Q: What does r2SCAN with semicore states give for an O atom (bonded to 2 Ga and 2 Zn at 1.82 to 2.20 Å) in a-InGaZnO₄ (low density, 5.24 g/cc) (defect-free, melt-quenched sample 8) (remark: such values missed their lab check; a learned potential made the glass)?
A: The ¹⁷O QCC (C_Q) is -2.84 MHz.